Calculated properties

Task: estimate the OFR2 result for Sc4TeSe5 (C2).
Answer: calculated E_gap 1.04 eV